Calculated properties

Formula  Space group  Case  lab value  Theory  Remark  Result
Ga$_5$AlN$_6$  Pm, #6  -  -  GGA-PBEsol  -  hole mass (harmonic mean over directions) 0.413 m_e
SiC  P$\bar{6}$m2, #187  -1% uniaxial strain along [1-100]  unstrained SiC (alpha, wurtzite, P63mc): hole mass = 1 m_e (300 K)  GFN1-xTB (tight binding)  doubtful  hole mass (harmonic mean over directions) 4.868 m_e
MgCdZn$_2$O$_4$  P3m1, #156  -  -  GGA-PBEsol  -  hole mass (harmonic mean over directions) 0.456 m_e
Pb$_2$ZrTiO$_6$  Pmm2, #25  -  -  GGA-PBE  -  hole mass (harmonic mean over directions) 0.572 m_e
SrAl$_2$TiO$_6$  R32, #155  at 1.5 GPa  -  GGA-PBEsol  -  hole mass (harmonic mean over directions) 1.331 m_e
ordered Ge$_{0.2}$Si$_{0.8}$  R3m, #160  -  -  GGA-PBEsol  -  hole mass (harmonic mean over directions) 0.189 m_e
CaNb$_2$O$_6$  Pbcn, #60  +1.5% biaxial strain in the (001) plane  -  DFT-LDA  doubtful  hole mass (harmonic mean over directions) 2.232 m_e
α-quartz SiO2  P3221  at 8 GPa  -  optB88-vdW  doubtful  hole mass (harmonic mean over directions) 4.481 m_e
YAlN$_2$  P4/mmm, #123  -  -  GGA-PBEsol  -  hole mass (harmonic mean over directions) 0.221 m_e; shear modulus (Hill average) 139.5 GPa; Young's modulus (Hill average) 334.9 GPa; elastic constant C11 376.4 GPa; elastic constant C12 76.60 GPa
ordered GaP$_{0.2}$As$_{0.8}$  I$\bar{4}$, #82  -  -  WC  -  hole mass (harmonic mean over directions) 0.088 m_e; shear modulus (Hill average) 43.33 GPa; Young's modulus (Hill average) 108.8 GPa; elastic constant C11 123.3 GPa; elastic constant C12 44.88 GPa
Zn2Ge2AsP3  C2  at 4.5 GPa  -  GGA-PBEsol  -  hole mass (harmonic mean over directions) 0.188 m_e
LaLuO$_3$  R$\bar{3}$c, #167  at 4 GPa  -  GGA-PBEsol  -  hole mass (harmonic mean over directions) 0.919 m_e
LuCuPI  P3m1, #156  -  -  mBJ  doubtful  hole mass (harmonic mean over directions) 1.285 m_e
Tl$_3$NbSe$_4$  I$\bar{4}$3m, #217  on the lattice of Tl3VSe4  -  GGA-PBE  -  hole mass (harmonic mean over directions) 0.669 m_e
InAlGa2O6  Cm  -  -  SCAN  -  hole mass (harmonic mean over directions) 1.507 m_e
NaAsF$_4$  Cmcm, #63  -  -  GGA-PBEsol  doubtful  hole mass (harmonic mean over directions) 4.606 m_e